Calculated properties

* H_i near the interface of Al0.25Ga0.75N grown pseudomorphically on GaN(0001), 2.5 Å into the Al0.25Ga0.75N from interface 1, the Ga face, (0001), of GaN against Al0.25Ga0.75N, bonded to 1 N at charge +1, bonded to 3 Ga at charge -1: HSE06 (remark: one site in one model; this method missed its lab check) isotropic part of the 1H hyperfine tensor at the atom with the largest spin, charge state 0 1183.2 MHz